When Ru (+2.25% biaxial strain in the (10-10) plane, other dimensions held) is calculated with DFT (r2SCAN), the mean density of states in a window of roughly ±0.2 eV centred on E_F is 0.848 states/eV per atom, the mean Fermi speed is 6.298 10⁵ m/s, the strain energy E_s is 32.86 meV/atom and the mean in-plane stress σ_∥ (positive = tensile) is 16.53 GPa.